DFT results

P63mc 4H-SiC with 1.56% substitution of Si by V (7.6×10²⁰ cm⁻³), neutral dopant in a periodic supercell, quasi-cubic site with 4 C neighbors, undoped r2SCAN lattice parameters, C<sub>s</sub> site symmetry, without SOC by TASK on r²SCAN geometries (remark: not checked against measurements; another form is close in energy, and other methods may prefer it) → calculated mean energy of the third-lowest majority-spin V d level in the gap (above the valence band edge) 2.95 eV, calculated bottom of the third-lowest majority-spin V d level in the gap (above the valence band edge) 2.73 eV, calculated top of the third-lowest majority-spin V d level in the gap (above the valence band edge) 3.28 eV, filling of the third-lowest majority-spin V d level in the gap 0.0 %, share on V of the third-lowest majority-spin V d level in the gap 58 %